BaLaFeSnO6 (Pc) / PET-OMat-S (machine-learned potential) (remark: not the ground state) / lowest zone-center optical phonon frequency (negative if imaginary): 66.34 cm⁻¹
monoclinic scandium aluminate (ScAlO<sub>3</sub>) (No. 11) / GAM / lowest zone-center optical phonon frequency (negative if imaginary): 124.1 cm⁻¹ / ⟨ε<sub>∞</sub>⟩: 3.492 / mean long-wavelength refractive index: 1.869
tetragonal Cu<sub>3</sub>Pt<sub>4</sub> (No. 139) / PBEsol / lowest zone-center optical phonon frequency (negative if imaginary): 54.12 cm⁻¹
orthorhombic PtRhIr<sub>2</sub>Ca<sub>4</sub>N<sub>4</sub> (No. 69) / PET-OMat-S (machine-learned potential) / lowest zone-center optical phonon frequency (negative if imaginary): 62.02 cm⁻¹
monoclinic Li<sub>5</sub>PO<sub>5</sub> (No. 12) / MACE-MPA-0 (machine-learned potential) / lowest zone-center optical phonon frequency (negative if imaginary): -473.6 cm⁻¹
monoclinic ZnAl<sub>2</sub>Mg<sub>2</sub>S<sub>6</sub> (No. 12) / PET-OMat-S (machine-learned potential) / lowest zone-center optical phonon frequency (negative if imaginary): 56.67 cm⁻¹
tetragonal CuPt<sub>2</sub>Mo (No. 139) / MACE-MPA-0 (machine-learned potential) / lowest zone-center optical phonon frequency (negative if imaginary): 112.3 cm⁻¹
K2HgCl4 (C2/m) / SevenNet-0+D3(BJ) (machine-learned potential) (remark: doubtful: it relaxed to a cell whose proportions differ from the given one's by over 8%) / lowest zone-center optical phonon frequency (negative if imaginary): 52.52 cm⁻¹
tetragonal HgLiTlTe<sub>2</sub> (No. 119) / LDA / lowest zone-center optical phonon frequency (negative if imaginary): 23.08 cm⁻¹
AgCdF3 (Pm-3m) / LDA / lowest zone-center optical phonon frequency (negative if imaginary): -160.1 cm⁻¹
triclinic C<sub>5</sub>H<sub>4</sub>N<sub>2</sub>O<sub>3</sub>S<sub>2</sub> (No. 2) / r2SCAN+D3(BJ) / lowest zone-center optical phonon frequency (negative if imaginary): 61.66 cm⁻¹
hexagonal Sc<sub>3</sub>O (No. 182) / PBEsol / lowest zone-center optical phonon frequency (negative if imaginary): 147.9 cm⁻¹
cubic MgCu<sub>4</sub>Zr (No. 216) / HSE12 / lowest zone-center optical phonon frequency (negative if imaginary): 107.2 cm⁻¹
HfSiO4 (F-43m), +1.2% uniaxial strain along [110] / r2SCAN / lowest zone-center optical phonon frequency (negative if imaginary): 42.70 cm⁻¹ / ⟨ε<sub>∞</sub>⟩: 2.156 / mean long-wavelength refractive index: 1.468; vs measured: unstrained HfSiO4 (phase not stated): electronic permittivity = 3.8
CsCl-type GaRu, +1.5% biaxial strain in the (001) plane, other dimensions held / optB88-vdW / lowest zone-center optical phonon frequency (negative if imaginary): 192.6 cm⁻¹
CCl3F3Si (C2/m) / HSE06+D3 / lowest zone-center optical phonon frequency (negative if imaginary): 18.23 cm⁻¹